When the product complex of the gas-phase protolysis Ni(CH2CHCH2)Cp + HBr → Ni(CH2CHCH2)Br + CpH (multiplicity = 1) is calculated with ωB97M-V//ωB97X-D3(BJ) (remark: not checked against measurements), the enthalpy minus the summed enthalpies of the isolated reactants, all at 298 K is -55.8 kJ/mol.
We ran ωB97M-V//ωB97X-D3(BJ) on the pre-reaction complex of the gas-phase ligand exchange MoO<sub>2</sub>(CH<sub>3</sub>)Br + Al(CH<sub>3</sub>)<sub>3</sub> → MoO<sub>2</sub>(CH<sub>3</sub>)<sub>2</sub> + Al(CH<sub>3</sub>)<sub>2</sub>Br (multiplicity = 1) (remark: not checked against measurements) and found that its enthalpy minus the summed enthalpies of the isolated reactants, all at 298 K is -84.6 kJ/mol.
When the entrance-channel complex of the gas-phase MoI<sub>4</sub> + N<sub>2</sub>H<sub>4</sub> → Mo(NH<sub>2</sub>NH)I<sub>3</sub> + HI protolysis (in the S = 1 spin state) is calculated with PBE0-D3(BJ)//ωB97X-D3(BJ) (remark: not checked against measurements), the enthalpy minus the summed enthalpies of the isolated reactants, all at 298 K is -105.7 kJ/mol.
When a ligand-exchange intermediate for MoF<sub>5</sub>(g) + AlI<sub>3</sub>(g) → MoF<sub>4</sub>I(g) + AlFI<sub>2</sub>(g) (doublet, old and new bonds both present) is calculated with PW6B95-D3(BJ)//ωB97X-D3(BJ) (remark: not checked against measurements), the enthalpy minus the summed enthalpies of the isolated reactants, all at 298 K is -141.6 kJ/mol.
When the product complex of the gas-phase protolysis Sc(Me-amd)3 + HCl → Sc(Me-amd)2Cl + HMe-amd (singlet; HMe-amd: N,N'-dimethylacetamidine, Me-amd: N,N'-dimethylacetamidinate) is calculated with PBE0-D3(BJ)//ωB97X-D3(BJ) (remark: not checked against measurements), the enthalpy minus the summed enthalpies of the isolated reactants, all at 298 K is -151.8 kJ/mol.
We ran ωB97M-V//ωB97X-D3(BJ) on the entrance-channel complex of the gas-phase Si(CH<sub>3</sub>)(OH)<sub>3</sub> + H<sub>2</sub>O → Si(OH)<sub>4</sub> + CH<sub>4</sub> protolysis (multiplicity = 1) (remark: not checked against measurements) and found that its enthalpy minus the summed enthalpies of the isolated reactants, all at 298 K is -30.9 kJ/mol.
When an intermediate of the gas-phase oxidative addition TaHCp2 + N2H4 → TaH(NH2)2Cp2 (S = 1, with both the original and the newly formed bonds) is calculated with PBE0-D3(BJ)//ωB97X-D3(BJ) (remark: not checked against measurements; strong spin-orbit coupling is left out), the enthalpy minus the summed enthalpies of the isolated reactants, all at 298 K is 67.2 kJ/mol.
We ran PW6B95-D3(BJ)//ωB97X-D3(BJ) on the reactant complex of the gas-phase protolysis Al(CH3CH(CH3)O)(CH3)2 + CH3C(O)OH → Al(CH3CH(CH3)O)(CH3C(O)O)(CH3) + CH4 (multiplicity = 1) (remark: not checked against measurements) and found that its enthalpy minus the summed enthalpies of the isolated reactants, all at 298 K is -82.9 kJ/mol.